Compound  Symmetry  Method  Reflectivity (450 nm) [%]  Reflectivity (550 nm) [%]  Reflectivity (633 nm) [%]  Reflectivity (650 nm) [%]
monoclinic YAu3Al3  P21/m, monoclinic  r2SCAN  52  51  50  51
monoclinic Pt2Sb  C2/m, monoclinic  r2SCAN  57  60  62  63
Ti3Pd5  P4/mmm  r2SCAN  49  51  47  46
orthorhombic Sc3AuN  Imma, orthorhombic  r2SCAN  37  40  38  38
Rh6Zn5B  Immm  r2SCAN  49  51  49  49
orthorhombic Mg5Zn3  Cmmm, orthorhombic  r2SCAN  86  85  85  85
hexagonal Hf6InSb2  P-62m, hexagonal  r2SCAN  42  58  57  58
monoclinic Sr2AgIn3  Cm, monoclinic  r2SCAN  54  61  59  58
YZr2In  P4/mmm  r2SCAN  52  60  65  65
orthorhombic Pd3AuB  Amm2, orthorhombic  r2SCAN  47  54  56  57
monoclinic Ce2TaMoN6  P21/c, monoclinic  r2SCAN  41  45  45  46
tetragonal Ag4Zn2Sn  I4/mmm, tetragonal  r2SCAN  78  78  77  78
CaNi2Al4  Pnma  r2SCAN  47  48  62  65
SrZn13  Fm-3c  r2SCAN  71  69  69  69
Mg2RhIn3  Pmma  r2SCAN  62  65  64  64
hexagonal La3CSb  P63/mmc, hexagonal  r²SCAN+rVV10  41  39  37  37
tetragonal Hg2Cd  I4/mmm, tetragonal  r2SCAN  64  77  78  77
hexagonal CrAs  P63/mmc, hexagonal  r2SCAN  46  42  40  41
rhombohedral BaCaPdAg  R3m, rhombohedral  r2SCAN  48  47  60  61
tetragonal Ti2Pd9Sb  P4/mmm, tetragonal  r2SCAN  61  65  65  64
orthorhombic Ba3AgGa4  Pmmn, orthorhombic  r2SCAN  49  51  52  53
hexagonal Sc3NiAl3Ge2  P-62m, hexagonal  r2SCAN  50  48  51  51
monoclinic Y2NiIr2  C2/c, monoclinic  r2SCAN  49  53  54  55
triclinic Ag3Au4Sn2  P-1, triclinic  r2SCAN  65  70  73  73